Calculated properties

We ran r²SCAN on CsH5I2O6F4 (P2_1/c, no. 14) and found that its electron effective mass along a is 0.50 mₑ and its me*[010] is 2.4 mₑ. We ran r²SCAN on Mg3K2F8 (C2/m, no. 12) and found that its me*[010] is 0.58 mₑ, its electron effective mass along c is 0.60 mₑ and its effective electron mass along a* is 0.63 mₑ. We ran r²SCAN on NpCu2CeO2S2 (P4mm, no. 99) and found that its me* (∥ ab) is 0.81 mₑ. We ran r²SCAN+rVV10 on EuBrCl (Pnma) and found that its electron effective mass along a is 0.58 mₑ, its me*[010] is 0.63 mₑ and its electron effective mass along c is 0.64 mₑ. We ran r²SCAN+rVV10 on Y2CeCs3S6 (C2/m, no. 12) and found that its electron effective mass along a direction 3° from the reciprocal axis c* is 0.61 mₑ and its electron effective mass perpendicular to that direction is 0.53 mₑ. We ran r²SCAN+U on Cr2AlScO6 (R3, no. 146) and found that its me* (∥ ab) is 2.3 mₑ and its electron effective mass along c is 3.1 mₑ. We ran r²SCAN on YEr2Li3Se6 (C2/m, no. 12) and found that its electron effective mass along a is 0.41 mₑ, its me*[010] is 0.41 mₑ and its effective electron mass along c* is 0.55 mₑ. We ran r²SCAN+rVV10 on YNaTeS (R3m, no. 160) and found that its me* (∥ ab) is 0.48 mₑ and its electron effective mass along c is 0.71 mₑ. We ran r²SCAN+rVV10 on CrSc2Tl3Se6 (C2/m, no. 12) and found that its electron effective mass along a direction 4° from the reciprocal axis c* is 1.7 mₑ, its me*[010] is 2.1 mₑ and its me* (4° from [100]) is 3.6 mₑ. We ran r²SCAN+rVV10 on C7H6ClNO4S (P-1, no. 2) and found that its effective mass mn* for electrons 11° away from the c axis is 3.7 mₑ and its electron effective mass me* (18° off the b-axis) is 19 mₑ. When K5Rb2O2Br3 (I4/mmm, no. 139) is calculated with r²SCAN+rVV10, the me* (∥ ab) is 0.40 mₑ and the electron effective mass along c is 0.46 mₑ. We ran r²SCAN+rVV10 on C4H6NiS6 (P2_1/c, no. 14) and found that its effective mass mn* for electrons 5° away from the c axis is 2.0 mₑ, its me*[010] is 3.7 mₑ and its me* (5° from a*) is 5.8 mₑ. When Sm3Si6N11 (P4bm) is calculated with r²SCAN, the me* (∥ ab) is 4.0 mₑ and the electron effective mass along c is 1.8 mₑ. When C16H14N4OS (P-1, no. 2) is calculated with r²SCAN+rVV10, the electron effective mass at 20° from [110] is 8.1 mₑ and the electron effective mass at 3° from [1−10] is 18 mₑ. We ran r²SCAN+rVV10 on NaICl3 (C2/m, no. 12) and found that its electron effective mass at 15° from [10−1] is 0.66 mₑ, its me*[010] is 1.8 mₑ and its electron effective mass at 23° from [101] is 39 mₑ. When Na5Er4Si4O16F (I-4) is calculated with r²SCAN, the me* (∥ ab) is 0.49 mₑ and the electron effective mass along c is 0.53 mₑ. We ran r²SCAN on 27H-SiC and found that its me* (∥ ab) is 0.35 mₑ and its electron effective mass along c is 6.0 mₑ. As measured, SiC (4H, P63mc) has an electron mass of 0.33 m_e (along c, 300 K). As measured, SiC (6H, P63mc) has an electron mass of 0.42 m_e (in the basal plane, 300 K, average perpendicular to c). We ran r²SCAN on NaTiSbO5 (C2/c) and found that its effective mass mn* for electrons 8° away from the c axis is 0.91 mₑ, its me*[010] is 1.2 mₑ and its me* (8° from a*) is 2.5 mₑ. When KLa2GaO5 (I4/mcm) is calculated with r²SCAN, the me* (∥ ab) is 1.1 mₑ and the electron effective mass along c is 14 mₑ. When VTiAlO6 (P4_2nm, no. 102) is calculated with r²SCAN, the me* (∥ ab) is 6.7 mₑ and the electron effective mass along c is 1.8 mₑ. When TlH2PO3 (Pna2_1, no. 33) is calculated with r²SCAN, the electron effective mass along c is 0.39 mₑ, the electron effective mass along a is 1.0 mₑ and the me*[010] is 1.6 mₑ. When AcTl5Se4 (C2/m, no. 12) is calculated with r²SCAN+rVV10, the me*[010] is 0.25 mₑ, the electron effective mass along a direction 17° from the reciprocal axis c* is 0.28 mₑ and the me* (17° from [100]) is 0.60 mₑ. When Pa2Rb2S5 (Cmce, no. 64) is calculated with r²SCAN+rVV10, the electron effective mass along c is 5.2 mₑ, the me*[010] is 5.8 mₑ and the electron effective mass along a is 33 mₑ. We ran r²SCAN on Ba4InIrO8 (Cmmm) and found that its electron effective mass along a is 11 mₑ, its electron effective mass along c is 14 mₑ and its me*[010] is 14 mₑ. We ran r²SCAN+rVV10 on C16H24Cl4N2Pd (C2, no. 5) and found that its me*[010] is 1.1 mₑ. We ran r²SCAN+rVV10 on C8H12O2 (P-1, no. 2) and found that its electron effective mass me* (3° off the b-axis) is 2.6 mₑ and its me* (5° from [100]) is 45 mₑ. We ran r²SCAN+rVV10 on ThCs2Br4Cl2 (C2/m, no. 12) and found that its electron effective mass along c is 33 mₑ. When NbTmSr2O6 (Imm2, no. 44) is calculated with r²SCAN, the me*[010] is 0.58 mₑ, the electron effective mass along a is 1.3 mₑ and the electron effective mass along c is 1.4 mₑ. We ran r²SCAN on Sr5Ca3Si4 (Pm) and found that its me*[010] is 0.13 mₑ, its electron effective mass along c is 0.58 mₑ and its effective electron mass along a* is 0.69 mₑ. When Cd2ZrSnO6 (R3) is calculated with r²SCAN, the me* (∥ ab) is 0.31 mₑ and the electron effective mass along c is 0.36 mₑ. We ran r²SCAN+U on MoInMnF6 (P-31c, no. 163) and found that its me* (∥ ab) is 0.91 mₑ and its electron effective mass along c is 0.97 mₑ. When Al2ScB28 (P1, no. 1) is calculated with r²SCAN, the electron effective mass at 26° from [111] is 0.63 mₑ, the me* along [10−1] is 0.85 mₑ and the electron effective mass me* (14° off the b-axis) is 1.0 mₑ.